First-principles data

Task: estimate the r²SCAN+rVV10 result for layered hexagonal (held flat) AlN with Y on 8.33% of the cation sites (clamped to the wurtzite phase's (0001) plane at -3% biaxial strain, one quasi-random Al44Y4N48 cell).
Answer: average volume per cation 22.79 Å3, c/a lattice parameter ratio 1.817 and σ∥ (mean in-plane stress, tensile positive) -20.6 GPa

Task: estimate the r²SCAN+rVV10 result for zinc- and tin-codoped wurtzite AlN, with 8.33% and 8.33% of cation sites occupied, respectively (0 GPa, one Al40Zn4Sn4N48 quasirandom supercell, lowest of the unconstrained ferroelectric switching paths found, 48 formula units).
Answer: volume per cation at the transition state 22.10 Å3, transition-state c/a ratio 1.615 and theoretical band gap (at the transition state) 2.5 eV

Task: estimate the r²SCAN+rVV10 result for strontium- and silicon-codoped wurtzite GaN, with 25% and 25% of cation sites occupied, respectively (0 GPa, one Ga24Sr12Si12N48 quasirandom supercell, spatially uniform +P to −P switching through P6_3/mmc).
Answer: volume per cation at the transition state 25.87 Å3, transition-state c/a ratio 1.365 and theoretical band gap (at the transition state) 0.8 eV

Q: What does r²SCAN+rVV10 give for polar orthorhombic (Pca21) Hf0.5Zr0.5O2 with Al on 6.25% of the cation sites, Gd on 6.25% of the cation sites and compensating vacancies on 3.12% of the O sites (stress-free, one quasi-random Hf14Zr14Al2Gd2O62 cell, uniform polarization reversal with oxygen crossing the cation planes, through Pbcm) (remark: 4f levels left out)?
A: The volume per cation at the transition state is 32.72 Å3 and the theoretical band gap (at the transition state) is 3.5 eV.

Q: What does r²SCAN+rVV10 give for tetragonal P42/nmc HfO2 with Ti substituting 12.5% of the cations (Hf28Ti4O64 SQS supercell, one configuration, matched to the polar phase's (111) plane at -2% biaxial strain, own lowest-energy orientation) (remark: the tetragonal cell is distorted, and is tetragonal only on average)?
A: The average volume per cation is 32.74 Å3 and the σ∥ (mean in-plane stress, tensile positive) is -2.3 GPa.

Task: estimate the r²SCAN+rVV10 result for polar o-HfO2 co-doped on the cation sublattice with La (3.12%) and V (3.12%) (0 GPa, one Hf30LaVO64 quasirandom supercell, lowest of the unconstrained ferroelectric switching paths found, 32 formula units).
Answer: volume per cation at the transition state 33.66 Å3 and theoretical band gap (at the transition state) 2.6 eV

Q: What does r²SCAN+rVV10 give for wurtzite GaN with Be on 16.7% of the cation sites and Ge on 16.7% of the cation sites (stress-free, one quasi-random Ga32Be8Ge8N48 cell)?
A: The average volume per cation is 21.27 Å3, the c/a lattice parameter ratio is 1.628 and the mean wurtzite u value is 0.3765.

Task: estimate the r²SCAN+rVV10 result for wurtzite ZnO with Ca on 25% of the cation sites ((0001) film at -1% biaxial strain, one quasi-random Zn36Ca12O48 cell, uniform polarization reversal through the layered hexagonal structure).
Answer: volume per cation at the transition state 21.82 Å3, transition-state c/a ratio 1.356 and theoretical band gap (at the transition state) 2.0 eV

Task: estimate the r²SCAN+rVV10 result for Y-doped antipolar orthorhombic Pbca HfO2 with 6.25% Y on the cation sites and 1.56% charge-compensating O vacancies on the O sites (Hf30Y2O63 SQS supercell, one configuration, matched to the polar phase's (001) plane at +3% biaxial strain, own lowest-energy orientation).
Answer: average volume per cation 34.34 Å3 and σ∥ (mean in-plane stress, tensile positive) 10.7 GPa

Q: What does r²SCAN+rVV10 give for P21/c Hf0.5Zr0.5O2 with N substituting on 3.12% of anion sites, charge-balanced by O vacancies at 1.56% site concentration (Hf16Zr16O61N2 SQS supercell, one configuration, matched to the polar phase's (111) plane at 0% biaxial strain, own lowest-energy orientation) (remark: the monoclinic phase is strongly distorted)?
A: The average volume per cation is 35.31 Å3 and the σ∥ (mean in-plane stress, tensile positive) is 3.4 GPa.

Task: estimate the r²SCAN+rVV10 result for Ca-doped antipolar orthorhombic Pbca ZrO2 with 6.25% Ca on the cation sites and 3.12% charge-compensating O vacancies on the O sites (Zr30Ca2O62 SQS supercell, one configuration, matched to the polar phase's (111) plane at -2% biaxial strain, own lowest-energy orientation).
Answer: average volume per cation 33.48 Å3 and σ∥ (mean in-plane stress, tensile positive) -6.2 GPa

Task: estimate the r²SCAN+rVV10 result for the polar Pca2₁ phase of ZrO2 with 6.25 cat.% Ga and compensating vacancies on 1.56% of O sites ((001)-oriented film at +3% biaxial strain, single Zr30Ga2O63 special quasirandom structure, lowest unconstrained polarization-switching path found for 32 formula units) (remark: the polar phase is strongly distorted).
Answer: volume per cation at the transition state 35.21 Å3 and theoretical band gap (at the transition state) 4.0 eV